Simulation summary

Within r²SCAN on r²SCAN+rVV10 geometries, an F atom (in F5W; bonded to W; one of 5 alike) of the adsorbed product of the step Si-H* + WF6 → Si-WF5* + HF on Si0.5Ge0.5(100)-(2×1), with one H on each dimer atom (coverage 0.82 per nm²) (remark: one random arrangement of the alloy; the product may have lower forms) is found to have a ground-state Bader charge of F of -0.61 e and a max–min spread in initial-state F 1s chemical shifts among like atoms of 0.40 eV.
Fluorine trapped by the molybdenum vacancy in molybdenum monocarbide in P$\bar{6}$m2 (F next to 5 Mo and 4 C, host C displaced off the lattice sites) was studied in r²SCAN, where its Bader charge on F equals -0.77 e and its F Bader volume equals 9.1 Å³.
Within r²SCAN on r²SCAN+rVV10 geometries, a surface F atom (bonded to Hf, and to In of the adsorbate; 0.1 Å above the adsorbate-free surface's top heavy atom) beside intact adsorbed InMe3 on fluorinated ($\bar{1}$11) surface of monoclinic HfO$_2$ with 18.3 F atoms per nm² (coverage 0.76 per nm²) (remark: the surface is metastable, as it has a lower form; partly dissociated, with a bond stretched by over 18%; at best metastable, as a reacted form is lower; a bond of the surface opens) is found to have a ground-state Bader charge of F of -0.74 e and a Q$_{Bader}$ of F (final state, incl. core-hole charge) of 0.00 e.
An F atom (in F2HN, which has no bond to the surface; bonded to N; one of 2 alike) of reacted NF3 (split into F2HN (with H from the slab, with no bond to the surface) and F (on Ti)) on TiN(111), with a full layer of NH in the places of the next N (coverage 1.08 per nm²) was studied in r²SCAN on r²SCAN+rVV10 geometries (remark: an idealized termination; other products may be lower), where its ground-state Bader charge of F equals -0.38 e.
An F atom (bonded to 2 Ga of the surface; one of 3 alike) of reacted NF3 (split into NO (with O from the slab, with no bond to the surface) and 3 × F (on Ga)) on bare (010) face of beta-Ga$_2$O$_3$ (coverage 0.73 per nm²) was studied in r²SCAN on r²SCAN+rVV10 geometries (remark: the surface is metastable, as it has a lower form; other products may be lower), where its ground-state Bader charge of F equals -0.76 e, its Q$_{Bader}$ of F (final state, incl. core-hole charge) equals -0.02 e, its Bader electrons gained by the adsorbate upon core-hole creation (overestimates the charge transfer) equals 0.23 and its max–min spread in initial-state F 1s chemical shifts among like atoms equals 0.24 eV.
Within r²SCAN on r²SCAN+rVV10 geometries, an F atom (bonded to C; one of 6 alike) of intact adsorbed hexafluoroacetylacetone (enol) on clean Cu(100) (coverage 0.99 per nm²) is found to have a ground-state Bader charge of F of -0.68 e, a Q$_{Bader}$ of F (final state, incl. core-hole charge) of 0.03 e, a Bader electrons gained by the adsorbate upon core-hole creation (overestimates the charge transfer) of 0.46 and a max–min spread in initial-state F 1s chemical shifts among like atoms of 0.47 eV.
Within r²SCAN on r²SCAN+rVV10 geometries, a surface F atom (bonded to Si of the adsorbate; level with the adsorbate-free surface's top heavy atom) beside reacted SiH3(NiPr2) (split into C6H16FNSi (with F from the slab, with no bond to the surface) and H (on Si)) on (2×1)-reconstructed Si(100) surface with each dimer atom capped by one F (coverage 0.85 per nm²) (remark: other products may be lower) is found to have a ground-state Bader charge of F of -0.88 e and a Q$_{Bader}$ of F (final state, incl. core-hole charge) of -0.06 e.
An F atom (bonded to W; F-W 1.87 Å) of intact adsorbed WF6 on clean W(110) (coverage 0.88 per nm²) was studied in r²SCAN on r²SCAN+rVV10 geometries (remark: at best metastable, as a reacted form is lower; a charge-transfer final state, so the main line may lie higher), where its Q$_{Bader}$ of F (final state, incl. core-hole charge) equals 0.03 e and its Bader electrons gained by the adsorbate upon core-hole creation (overestimates the charge transfer) equals 0.82.
Within r²SCAN on r²SCAN+rVV10 geometries, an F atom (bonded to Ga of the surface; F-surface Ga 1.74 Å) of reacted NF3 (split into N2 (with N from the slab, on Ga) and 3 × F (on Ga)) on bare GaN (10$\bar{1}$0) substrate (coverage 1.01 per nm²) (remark: other products may be lower) is found to have a ground-state Bader charge of F of -0.72 e, a Q$_{Bader}$ of F (final state, incl. core-hole charge) of 0.03 e and a Bader electrons gained by the adsorbate upon core-hole creation (overestimates the charge transfer) of 0.29.
An F atom (bonded to 3 La of the surface; F-surface La 2.38 to 2.65 Å) of reacted hexafluorobutadiene (split into 3 × F (on La) and C4F3 (on La and O)) on unfunctionalized (0001) face of hexagonal La$_2$O$_3$ (coverage 0.83 per nm²) was studied in r²SCAN on r²SCAN+rVV10 geometries (remark: other products may be lower), where its ground-state Bader charge of F equals -0.83 e.
An F atom (bonded to W; F-W 1.80 Å; one of 3 alike) of intact adsorbed WF6 on AlN(0001), with three F for every four top Al atoms (coverage 1.00 per nm²) was studied in r²SCAN on r²SCAN+rVV10 geometries (remark: the slab has an unscreened polarization field; a bond of the surface opens; less sure, as electrons probably drifted into a level that the hole pulls down), where its Q$_{Bader}$ of F (final state, incl. core-hole charge) equals 0.09 e and its Bader electrons gained by the adsorbate upon core-hole creation (overestimates the charge transfer) equals 0.20.
Within r²SCAN, La$_{\mathrm{Ca}}$–V$_{\mathrm{F}}$ in calcium fluoride in Fm$\bar{3}$m (charge 0) is found to have a q$_{Bader}$(F) averaged over 3 atoms 2.4 Å from the defect center of -0.85 e, a q$_{Bader}$(Ca) averaged over 3 atoms 2.9 Å from the defect center of 1.58 e, a q$_{Bader}$(F) averaged over 3 atoms 3.0 Å from the defect center of -0.84 e, a q$_{Bader}$(F) averaged over 3 atoms 3.6 Å from the defect center of -0.87 e, a Bader partial charge q on one fluorine atom lying 3.7 Å from the defect center of -0.85 e and a q$_{Bader}$(F) averaged over 2 atoms 4.0 Å from the defect center of -0.85 e.